When VMnCo4Si2 (R-3m) is calculated with DFT (r2SCAN), the average Bader charge of V is 1.09 e, the average Bader charge of Mn is 0.64 e, the average Bader charge of Co is -0.43 e and the average Bader charge of Si is -0.01 e.
When ZnIrCaGe (R3m) is calculated with DFT (r2SCAN), the dNN(Ir–Ge) is 2.47 Å, the dNN(Ir–Zn) is 2.61 Å and the dNN(Ca–Ir) is 2.97 Å.
When Cu2CrO4 (I41/amd) is calculated with r²SCAN+U, the heat of formation is -1.26 eV per atom.
When Au4Pd3Zr2 (C2/m) is calculated with DFT (r2SCAN), the average Bader charge of Zr is 1.86 e, the average Bader charge of Pd is -0.43 e and the average Bader charge of Au is -0.61 e.
We ran DFT (r2SCAN) on Pd2Mg10Sr (Fmmm) and found that its imaginary part of the interband dielectric function at 0.5 eV is 143, its imaginary part of the interband dielectric function at 0.75 eV is 76, its imaginary part of the interband dielectric function at 1 eV is 35, its imaginary part of the interband dielectric function at 1.25 eV is 24, its imaginary part of the interband dielectric function at 1.5 eV is 17 and its imaginary part of the interband dielectric function at 2 eV is 11.
When Ga5Rh9Ca4 (R-3m) is calculated with DFT (r2SCAN), the ħω_p is 3.35 eV, the √⟨v_F²⟩ is 3.59 ×10⁵ m/s, the bulk resistivity × electron mean free path is 17.9 ×10⁻¹⁶ Ω m², the minimum plasma frequency is 2.89 eV, the largest principal value of ωp is 4.13 eV and the ρ0λ along the best axis is 12.9 ×10⁻¹⁶ Ω m².
When Zr4HfN4 (I4/m) is calculated with DFT (r2SCAN), the C11 is 416 GPa, the C12 is 132 GPa, the C13 is 140 GPa, the C33 is 359 GPa, the C44 is 108 GPa and the C66 is 147 GPa.
We ran DFT (r2SCAN) on Sc4SbTe2Se (P2/m) and found that its density of states at the Fermi energy is 0.56 per eV per atom.